monoclinic InAlPAs [Cc, #9]; r²SCAN; volume: 24.1 Å³/atom
tetragonal BaCo2GeP [I4mm, #107]; BLYP; density of states within about 0.2 eV of the Fermi level: 0.552 states/eV per atom
orthorhombic ZrMo2O8 [Pmn2_1, #31], +1% uniaxial deformation along [010]; PBEsol; energy relative to the unstrained cell: 0.237 meV/atom; uniaxial stress, positive in tension: 0.420 GPa
tetragonal Mn2GaSi [P4/mmm, #123], using the Mn2AlSi cell parameters; PBEsol; magnetic moment: 0.63 μB/atom